Calculated properties

[HSE06 hybrid DFT] Al₂MgCa₂Si₃O₁₂ (space group #1): computed band gap = 6.90 eV
[r2SCAN+rVV10] AgSrBr₂Cl (space group #11): computed band gap = 2.71 eV
[HSE06 hybrid DFT] KAc₂IrO₈ (space group #10): computed band gap = 0.50 eV
[GW (G₀W₀@HSE06)] Ti₄SrO₈ (space group #2): computed band gap = 2.20 eV
[HSE06 hybrid DFT] C₆H₁₈N₂O₁₀Te₂V₂ (space group #14): computed band gap = 4.30 eV
[r2SCAN meta-GGA] ZnNi₃La₆ (space group #11): computed band gap = 0.00 eV
[HSE06 hybrid DFT] HfSr₂S₄ (space group #11): computed band gap = 3.37 eV
[HSE06 hybrid DFT] SrI3 (space group P-1): computed band gap = 1.92 eV
[HSE06 hybrid DFT] PtMn₂O₆ (space group #150): computed band gap = 1.70 eV
[HSE06 hybrid DFT] In₂MgCa (space group #225): computed band gap = 0.00 eV
[HSE06 hybrid DFT] Zr₂CaF₁₁ (space group #72): computed band gap = 0.00 eV
[r2SCAN+rVV10] Na2As2Se5 (space group C2/m): computed band gap = 0.38 eV
[HSE06 hybrid DFT] SnCaTeO₆ (space group #163): computed band gap = 4.62 eV
[r2SCAN meta-GGA] Ti₂K₂S₅ (space group #15): computed band gap = 1.49 eV
[HSE06 hybrid DFT] Na3NdBi2S6 (space group C2/m) (remark: 4f levels left out): computed band gap = 2.89 eV
[GW (G₀W₀@r2SCAN)] BaTe₂F₁₀ (space group #15): computed band gap = 8.54 eV